DFT results

r2SCAN+rVV10 run on CaSb₄Te₇ (P-3m1, No. 164) finished: rigidity modulus = 20 GPa, Young's modulus = 50 GPa
r2SCAN run on sodium tin selenide (Na₂SnSe₃) (P2₁/c, No. 14) finished: rigidity modulus = 9 GPa, Young's modulus = 23 GPa
r2SCAN run on praseodymium palladium platinum boride (PrPd₂PtB) (P4mm, No. 99) finished: rigidity modulus = 50 GPa, Young's modulus = 136 GPa
r2SCAN run on rhodium germanide (RhGe₆₃) (P-43m, No. 215) finished: rigidity modulus = 48 GPa, Young's modulus = 117 GPa
r2SCAN+U run on lutetium copper aluminum oxide (LuCu₄Al₇O₁₆) (P2/m, No. 10) finished: rigidity modulus = 77 GPa, Young's modulus = 203 GPa
r2SCAN run on manganese platinum antimonide (MnPtSb₆) (C2/m, No. 12) finished: rigidity modulus = 38 GPa, Young's modulus = 92 GPa
r2SCAN+rVV10 run on GaSe2 (C2/m) finished: rigidity modulus = 20 GPa, Young's modulus = 50 GPa
r2SCAN+rVV10 run on Sc3SeS3 (I4132) finished: rigidity modulus = 46 GPa, Young's modulus = 113 GPa
r2SCAN+rVV10 run on ScInSn intermetallic (Cmcm, No. 63) finished: rigidity modulus = 44 GPa, Young's modulus = 109 GPa
r2SCAN run on Zr4AsTe5 (C2/m) finished: rigidity modulus = 36 GPa, Young's modulus = 88 GPa
r2SCAN run on bismuth copper sulfide (BiCuS) (P1, No. 1) finished: rigidity modulus = 12 GPa, Young's modulus = 33 GPa
r2SCAN run on barium cobalt germanide (BaCo₂Ge₂) (I4/mmm, No. 139) finished: rigidity modulus = 36 GPa, Young's modulus = 90 GPa
r2SCAN run on Al₂Ga₂O₈Si (C2/m, No. 12) finished: rigidity modulus = 108 GPa, Young's modulus = 273 GPa
r2SCAN run on Ti₂Cu₃ intermetallic (P4/nmm, No. 129) finished: rigidity modulus = 65 GPa, Young's modulus = 170 GPa
r2SCAN run on CaAg2Cd9 (I41/amd) finished: rigidity modulus = 19 GPa, Young's modulus = 51 GPa
r2SCAN run on CuO₈P₂Sr₂ (C2/m, No. 12) finished: rigidity modulus = 31 GPa, Young's modulus = 82 GPa